compound, case, theory, remark, result
"vacancy on an O site with H incorporated, near the interface of Al₂O₃ on InAs(001) with In termination", "0.4 Å into the amorphous Al2O3 from interface 1, the upper cation-terminated (001) face of InAs against Al2O3", r2SCAN, one site in one model; one charge is only metastable; the same calculation in HSE06 missed its lab check, (0/-1) charge transition level above the VBM of InAs 0.82 eV
H interstitial near the interface between HfO₂ and In-terminated InAs(001), "7.1 Å into the InAs from interface 2, the lower cation-terminated (001) face of InAs against HfO2, bonded to 1 As at charge +1, bonded to 1 In at charge -1", HISS, one site in one model; one charge is only metastable; its depth differs with its charge; the same calculation in HSE06 missed its lab check, (+1/0) charge transition level above the VBM of InAs 1.60 eV; (+1/-1) charge transition level above the VBM of InAs 1.07 eV